First-principles data

A Ga atom (with a share of the trapped electrons; neighbours O at 1.83, 1.89 and 1.91 Å; nearest metal In at 2.66 Å; 1.68 Å from the defect) at an O vacancy (charge 0; the missing O was bonded to 1 In, 1 Ga and 1 Zn; nearest metals In at 1.6 Å, Ga at 1.7 Å, Zn at 2.2 Å, Zn at 3.0 Å and Ga at 3.6 Å) in amorphous InGaZnO4 was studied in r²SCAN (remark: such values missed their lab check; a learned potential made the glass), where its quadrupole coupling C_Q of ⁷¹Ga equals -11.5 MHz and its field-gradient asymmetry η equals 0.76.